Computed values

- triclinic C4H14F2N2O10P2U2 (P-1), (10-2) slab, OF-terminated, with 2 H beneath: r²SCAN+rVV10 outward shift δz of outer F atoms with respect to mid-slab -1.06 Å, outward shift δz of outer O atoms with respect to mid-slab -0.15 Å
- huanzalaite (MgWO4), (011) slab, O-terminated, with Mg beneath: r2SCAN outward shift δz of outer O atoms with respect to mid-slab -0.06 Å
- monoclinic Cu2CoSiO5 (C2/m), (11-1) slab, terminated by a half-occupied layer of Cu, with Cu and O beneath: r²SCAN+U outward shift δz of outer Cu atoms with respect to mid-slab -0.45 Å
- Nb2PdSe6 (C2/m), (20-1) surface, ending in Se over 2 Se: r²SCAN+rVV10 outward shift δz of outer Se atoms with respect to mid-slab 0.01 Å
- orthorhombic Li-Sn compound Li7Sn2 (Cmmm), (010) slab, Sn-terminated, with Li beneath: r2SCAN outward shift δz of outer Sn atoms with respect to mid-slab -0.14 Å
- Fe4Ir (I4/m), (100) surface, ending in Fe over Fe and Ir: r2SCAN outward shift δz of outer Fe atoms with respect to mid-slab -0.15 Å
- trigonal LaMgPd2Ge2 (lanthanum magnesium palladium germanide) (P-3m1), (10-10) slab, terminated by a half-occupied layer of LaMg, with PdGe beneath: r2SCAN outward shift δz of outer La atoms with respect to mid-slab -0.41 Å, outward shift δz of outer Mg atoms with respect to mid-slab -0.18 Å
- hexagonal Sb2Te, (01-11) slab, terminated by a half-occupied layer of Te, with Sb beneath: r²SCAN+rVV10 outward shift δz of outer Te atoms with respect to mid-slab -0.10 Å
- tetragonal BaGd2PdO5 (barium gadolinium palladium oxide) (P4/mbm), (101) slab, Gd-terminated, with 2 O beneath: r2SCAN outward shift δz of outer Gd atoms with respect to mid-slab -0.26 Å
- Ti3Mn3SiAs2 (P-62m), (10-10) surface, ending in Ti over As: r2SCAN outward shift δz of outer Ti atoms with respect to mid-slab -0.22 Å
- orthorhombic Sc3Sb2Te (Immm), (011) slab, terminated by a half-occupied layer of Te, with Sc beneath: r²SCAN+rVV10 outward shift δz of outer Te atoms with respect to mid-slab 0.13 Å
- cubic double perovskite Ba2ZnWO6, (110) slab, terminated by 2 O, with Ba2ZnWO2 beneath: r2SCAN outward shift δz of outer O atoms with respect to mid-slab -0.10 Å
- triclinic SrSe2O5 (P-1), (001) slab, O-terminated, with Se beneath: r2SCAN outward shift δz of outer O atoms with respect to mid-slab -0.29 Å
- thenardite (Na2SO4) (Fddd), (111) slab, Na-terminated, with O beneath: r2SCAN outward shift δz of outer Na atoms with respect to mid-slab -0.19 Å
- orthorhombic In2TiO5 (indium titanium oxide) (Pnma), (100) slab, O-terminated, with In, O, O and InTi beneath: r2SCAN outward shift δz of outer O atoms with respect to mid-slab -0.01 Å
- tetragonal Y-Cu-In compound Y2Cu2In (P4/mbm), (100) slab, Y-terminated, with Cu beneath: r2SCAN outward shift δz of outer Y atoms with respect to mid-slab -0.17 Å
- monoclinic YSi (yttrium silicide) (P2_1/m), (001) slab, Y-terminated, with Si beneath: r2SCAN outward shift δz of outer Y atoms with respect to mid-slab -0.19 Å
- orthorhombic Zr-Au compound ZrAu3 (Pmmn), (010) slab, terminated by a half-occupied layer of ZrAu, with 2 Au beneath: r2SCAN outward shift δz of outer Zr atoms with respect to mid-slab -0.45 Å, outward shift δz of outer Au atoms with respect to mid-slab -0.20 Å
- orthorhombic CsP7 (cesium phosphide) (Pbcm), (110) slab, P-terminated, with 3 P (out of 7 P), a half-occupied layer of P, 2 P, 2 P, a half-occupied layer of P, 4 P (out of 7 P) and 2 Cs beneath: r²SCAN+rVV10 outward shift δz of outer P atoms with respect to mid-slab -0.27 Å
- ZnInGaO4 (Cmcm), (110) surface, ending in ZnGa over O: r2SCAN outward shift δz of outer Zn atoms with respect to mid-slab -0.27 Å, outward shift δz of outer Ga atoms with respect to mid-slab -0.40 Å
- triclinic Ba3Ge2B6O16 (P-1), (011) slab, O-terminated, with O and B beneath: r2SCAN outward shift δz of outer O atoms with respect to mid-slab -0.28 Å
- YWN2 (Pnma), (112) surface, ending in N over N and YW: r2SCAN outward shift δz of outer N atoms with respect to mid-slab -0.25 Å
- monoclinic C6H4Cl2CuN2S (P2_1/m), (100) slab, terminated by 2 Cl, with C4N2H2S beneath: r²SCAN+rVV10 outward shift δz of outer Cl atoms with respect to mid-slab 0.02 Å
- cubic LaIrSi (lanthanum iridium silicide) (P2_13), (100) slab, Ir-terminated, with La beneath: r2SCAN outward shift δz of outer Ir atoms with respect to mid-slab -0.11 Å
- rhombohedral MgHgSeS (R3m), (11-20) slab, MgHgSeS-terminated, with MgHgSeS beneath: r²SCAN+rVV10 outward shift δz of outer Mg atoms with respect to mid-slab -0.65 Å, outward shift δz of outer Hg atoms with respect to mid-slab -0.30 Å, outward shift δz of outer Se atoms with respect to mid-slab 0.47 Å, outward shift δz of outer S atoms with respect to mid-slab -0.18 Å
- AuRhS2 (R-3m), (01-15) surface, ending in half a plane of Au over S: r2SCAN outward shift δz of outer Au atoms with respect to mid-slab -1.16 Å
- bixbyite Dy2O3, (201) slab, O-terminated, with Dy, DyO2, 2 O and O beneath: r2SCAN outward shift δz of outer O atoms with respect to mid-slab -0.08 Å
- tetragonal Ba2Sr2Bi2O (barium strontium bismuth oxide) (I4/mmm), (100) slab, Ba2Sr2Bi2O-terminated, with Ba2Sr2Bi2O beneath: r²SCAN+rVV10 outward shift δz of outer O atoms with respect to mid-slab -0.12 Å, outward shift δz of outer Bi atoms with respect to mid-slab -0.07 Å, outward shift δz of outer Ba atoms with respect to mid-slab -0.15 Å
- triclinic KLi3GeO4 (P-1), (111) slab, terminated by 2 Li, with Li beneath: r2SCAN outward shift δz of outer Li atoms with respect to mid-slab -0.53 Å
- cubic Re-Al compound ReAl12 (Im-3), (211) slab, terminated by a half-occupied layer of Al, with Al beneath: r2SCAN outward shift δz of outer Al atoms with respect to mid-slab -0.22 Å
- orthorhombic VWO4 (vanadium tungsten oxide) (Cmmm), (010) slab, O-terminated, with VWO2 beneath: r2SCAN outward shift δz of outer O atoms with respect to mid-slab 0.00 Å
- triclinic Sr3Ge2B6O16 (P-1), (010) slab, Sr-terminated, with O beneath: r2SCAN outward shift δz of outer Sr atoms with respect to mid-slab -0.39 Å